r²SCAN+rVV10 on rev-vdW-DF2 geometries gives an ordered monolayer of the phosphonic acid C11H23O3P (R-PO(OH)2 → RPO3H* + H*, R = undec-10-enyl, H* on a surface anion) on clean wurtzite ZnO(10-10) (2.39 molecules per nm², 2 per cell) (remark: not checked against measurements; protons moved, so the layer isn't quite the equation's product) an energy change per molecule on reaction of the gas with the uncoated surface (negative if energy is released) of -4.25 eV.